Calculated properties

r2SCAN+rVV10 run on clean Au(111), etch step ClF3(g) → ClF2 (on 2 Au) + F (on 2 Au) (ClF3 breaking its Cl-F bond), 1.16 nm² surface cell finished: ΔZPE of reaction (separated reactants → product) = -0.04 eV
r2SCAN+rVV10 run on Si(100)-(2×1) surface with every surface dimer terminated by one F per atom, etch step (*Ge)2(*GeF)SiF + F(g) → (*Ge)(*GeF)SiF2 + *Ge• (F• breaking the Si-Ge back bond, from the Si side; Ge in place of three of the site's Si neighbours), 1.18 nm² surface cell (remark: its electronic state is in doubt) finished: ΔZPE of reaction (separated reactants → product) = 0.06 eV
r2SCAN+rVV10 run on amorphous-phase SiO2, θ(F) = 4.1 nm⁻², etch step (*O)SiF3 + CF3(g) → *O• + SiF3(CF3)(g) (CF3• breaking the last Si-O back bond, from the Si side; once the site has reacted with 2 HF), 1.45 nm² cell, Si site starting with 1.56, 1.57 and 1.57 Å bonds to F and one 1.60 Å bond to O (remark: one patch of a glass that a learned potential made; one site of one small amorphous model; other bonds change too; the surface is metastable, as it has a lower form) finished: ΔZPE of reaction (separated reactants → separated products) = 0.02 eV
r2SCAN+rVV10 run on bare anatase TiO2(001), etch step *TiCl + HCl(g) → *TiCl-Cl + H (on 1 O) (HCl splitting its H-Cl bond; once the site has reacted with 1 HCl), 1.28 nm² cell (remark: other bonds change too; the product isn't quite the equation's; the surface is metastable, as it has a lower form) finished: ΔZPE of reaction (separated reactants → product) = 0.10 eV
r2SCAN+rVV10 run on amorphous GeO2, reaction Ge-O + HBr → Ge-Br + H-O of one molecule with one Ge-O bond, at one 1.76 Å bond picked as typical, with the attacked Ge bonded to 4 O, and the leaving O to 2 Ge at an angle of 116° to the bond (remark: a learned potential made the glass; the attacked bond doesn't fully break) finished: ZPE correction to the reaction energy (from the gas-phase molecule and pristine glass) = 0.16 eV
r2SCAN+rVV10 run on amorphous phase of Zn2SiO4, reaction Si-O + H2 → Si-H + H-O of one molecule with one Si-O bond, at one 1.6 Å bond between the attacked Si (bonded to 4 O) and the leaving O (bonded to 1 Si and 1 Zn, bond angle 109°), selected for its low transition state (remark: a learned potential made the glass; other bonds change too; reducing the cations instead may be far more favourable) finished: ZPE correction to the reaction energy (from the gas-phase molecule and pristine glass) = 0.27 eV
r2SCAN+rVV10 run on fluorinated α-Al2O3(0001) with 5.1 terminal and 5.1 bridging F per nm², etch step *AlF2 + *O + HF(g) + H2O(g) → *AlF2-F + *O-H + H2O(g) (HF splitting its H-F bond over AlF2 and O, with H2O as the proton's relay), 1.37 nm² surface cell (remark: other bonds change too; the product isn't quite the equation's) finished: ΔZPE of reaction (isolated reactants to isolated products) = 0.12 eV
r2SCAN+rVV10 run on clean Ta(110), reaction MoCl4* → MoCl3* + Cl* (further dissociation; following MoCl5 → MoCl4* + Cl*; the grafted Mo is bonded to four Ta of the surface), 1.23 nm² surface cell (remark: other bonds change too; the starting surface has a lower form) finished: zero-point vibrational energy (ZPVE) correction to the reaction energy = 0.00 eV
r2SCAN+rVV10 run on amorphous Si3N4 with 4.3 NH2 and 4.3 NH per nm², etch step (*N)2(*NH)Si(NH2) + HCl(g) → (*N)2(*NH)SiCl + NH3(g) (HCl replacing NH2), at the Si that starts bonded to N at 1.71, N at 1.71, N at 1.81 and N at 1.85 Å, whose 1.71 Å bond breaks, 1.16 nm² cell (remark: its edge-sharing tetrahedra may be unusually reactive; one patch of a glass that a learned potential made; one site of one small amorphous model; the surface is metastable, as it has a lower form) finished: ΔZPE of reaction (isolated reactants to isolated products) = 0.06 eV
r2SCAN+rVV10 run on otherwise clean Ge(001)-2×1, reaction GeH3* → GeH2* + H* (decomposition of an adsorbed fragment; the group's H moves to a surface Ge atom that is three or more bonds from its site) at the two atoms of one dimer (Ge-GeH3 and Ge-H), 2.56 nm² cell finished: zero-point vibrational energy (ZPVE) correction to the reaction energy = -0.03 eV
r2SCAN+rVV10 run on clean (110) surface of AlAs, reaction GaCl3(g) → GaCl2* + Cl* (dissociative adsorption; GaCl2 goes to the As atom and Cl to the Al atom) at two bonded surface atoms (bare Al and bare As), 1.36 nm² supercell (remark: other bonds change too) finished: ΔZPE of reaction from the separated reactants to the product = 0.02 eV
r2SCAN+rVV10 run on hydroxylated monoclinic HfO2 (001) with a bridging OH density of 7.6 nm⁻², reaction O-H* + O-Si(SiCl3)Cl2* → (O)2Si(SiCl3)Cl* + HCl (later ligand exchange; following O-H* + Si2Cl6 → O-Si(SiCl3)Cl2* + HCl; the grafted Si is bonded to two O and one OH of the surface; SiCl3 = trichlorosilyl), 1.06 nm² supercell finished: ZPE correction to the reaction energy, to the separated products = -0.14 eV
r2SCAN+rVV10 run on stepped silicon (001)-(2×1) surface, rebonded SB edge structure, all other surface sites capped by H, reaction Cl* + H* → HCl(g) (recombinative desorption) at two neighbouring rebonded atoms at a step's foot (Si-Cl and Ge-H), 4.73 nm² surface cell finished: ZPE correction to the reaction energy, with separated products as the final state = -0.07 eV
r2SCAN+rVV10 run on adsorbate-free AlN(10-10), etch step *Al + *NH2 + HCl(g) → *Al-Cl + NH3(g) (HCl turning NH2 into NH3; once the site has reacted with 2 HCl), 0.93 nm² surface cell finished: ΔZPE of reaction (isolated reactants to isolated products) = 0.04 eV
r2SCAN+rVV10 run on InF3 (01-12) surface, ligand transfer F* + SiCl4 → Cl* + SiFCl3, which hands Cl to a top In atom (originally bonded to 6 F; already with 2 Cl in place of as many F), 1.17 nm² surface cell (remark: other bonds change too) finished: ΔZPE of reaction (separated reactants → separated products) = 0.00 eV
r2SCAN+rVV10 run on amorphous phase of HfSiO4, reaction Si-O + HBr → Si-Br + H-O of one molecule with one Si-O bond, single typical site: bond length 1.62 Å, Si under attack with 4 O neighbors, departing O with 2 Si neighbors and a bond angle of 138° (remark: a learned potential made the glass; other bonds change too) finished: ZPE correction to the reaction energy (from the gas-phase molecule and pristine glass) = 0.15 eV